Simulation summary

α-cristobalite SiO2(101) with 4.9 single silanols per nm², band of the symmetric C-H stretch of CH3 bonded to N (2 modes per cell) at the reacting site after the step O-SiMe3* + Sn(NMe2)4 → O-Sn(NMe2)3* + SiMe3(NMe2) (earlier: SiMe3(NMe2) binds at O-H and loses NMe2 as HNMe2), 1.6 nm² cell by DFT-PBEsol (remark: not checked against measurements; the product may have lower forms; rough, from few k-points) → infrared intensity (per cell, summed over both in-plane directions) 51 km/mol